Calculated properties

DFT (r2SCAN) run on Ge diffusion along the coincidence interface of Rh(111) with Al-terminated α-Al2O3(0001), matched at 3:1 surface cells, rotated by 30°, Al2O3 strained by -2.2% and -2.2% (remark: this method missed its lab check; an idealized interface; the cell's two interfaces act on each other across the thin layer) finished: segregation energy from its most stable site in bulk Rh (negative if bound) = -0.35 eV